Computed values

Compound & Space group & Method & Remark & Result \\
\hline
IrNd$_3$O$_7$ & #14 & r2SCAN & 4f levels left out & energy above the hull (EAH) 0.0 meV/atom; D$_{calc}$ 7.96 g/cm³; non-4f contribution to the total magnetic moment 0.00 μB per formula unit; formation energy E$_f$ calculated with spin–orbit coupling (SOC) -2.812 eV per atom \\
CaLaRh2N2 & P-4m2 & r2SCAN & - & 2p-projected electron count per N site in the occupied bands 4.1; barycentre of the filled part of the N 2p band referenced to the Fermi energy -4.54 eV \\
GaFe$_2$Sc$_8$ & #12 & r2SCAN & - & average partial charge on scandium by Bader partitioning 1.13 e; average partial charge on iron by Bader partitioning -3.23 e; average partial charge on gallium by Bader partitioning -2.60 e \\
RuFe$_2$Mn & #139 & r2SCAN & - & EFG V$_{zz}$ (Ru) -6.07 ×10²¹ V/m²; asymmetry parameter of the electric field gradient at Ru 0.00; size of the Ru NMR quadrupolar coupling C$_Q$ 67.6 MHz; highest nuclear quadrupole resonance frequency of ruthenium 20.3 MHz \\
Ba7TiN6 & Pbcn & r2SCAN shifted to the HSE06 gap & - & theoretical onset–gap separation (E$_{onset}$ − E$_{gap}$) 0.21 eV; direct absorption onset at α = 10 μm⁻¹ 2.69 eV; direct absorption coefficient at 589 nm 0.00 per μm; ideal solar cell efficiency η (thickness L = 0.5 μm, direct absorption) 15.4 % \\
BaU2N4 & Fd-3m & r2SCAN & - & electron effective mass 1.60 m₀ \\
Ni$_2$Y$_5$Te & #140 & r2SCAN & - & elastic tensor component C$_{11}$ 90.3 GPa; elastic tensor component C$_{12}$ 49.5 GPa; elastic tensor component C$_{13}$ 54.3 GPa; elastic tensor component C$_{33}$ 79.7 GPa; elastic tensor component C$_{44}$ 37.1 GPa; elastic tensor component C$_{66}$ 15.3 GPa \\
Pt$_6$NiSb & #69 & r2SCAN & - & nickel site moment 0.79 Bohr magnetons \\
FeSc$_2$Ge$_2$ & #55 & r2SCAN & - & EFG V$_{zz}$ (Ge) 8.58 ×10²¹ V/m²; asymmetry parameter of the electric field gradient at Ge 0.86; size of the Ge NMR quadrupolar coupling C$_Q$ 40.6 MHz; highest nuclear quadrupole resonance frequency of germanium 6.35 MHz \\
CrMg$_{14}$Sb & #187 & r2SCAN & - & average partial charge on chromium by Bader partitioning -3.61 e; average partial charge on antimony by Bader partitioning -2.68 e \\
RbLi3N4O12 & R32, #155 & r2SCAN + spin-orbit coupling & - & r2SCAN gap with SOC 3.24 eV \\
C$_{20}$H$_{16}$ClNO & #2 & r2SCAN+rVV10 & - & 2p-projected electron count per C site in the occupied bands 2.8; DOS-weighted average of E − E$_{VBM}$ over occupied C 2p states -5.45 eV; 1s-projected electron count per H site in the occupied bands 0.7; DOS-weighted average of E − E$_{VBM}$ over occupied H 1s states -6.53 eV; 2p-projected electron count per O site in the occupied bands 4.6; DOS-weighted average of E − E$_{VBM}$ over occupied O 2p states -4.59 eV \\